Calculated properties

LaNiCu2 (P-1) by r2SCAN+rVV10 => mean density of states in a window of roughly ±0.2 eV centred on E_F 0.529 states/eV per atom
(001) Hf8Al surface (I4/mmm), 6.4 Å thick layer by r2SCAN meta-GGA => mean density of states in a window of roughly ±0.2 eV centred on E_F 1.027 states/eV per atom
YNi2B2C (I4/mmm) by DFT-LDA => mean density of states in a window of roughly ±0.2 eV centred on E_F 0.492 states/eV per atom
Zr3Pt3ZnAl2 (Amm2) by HSEsol+SOC => mean density of states in a window of roughly ±0.2 eV centred on E_F 0.398 states/eV per atom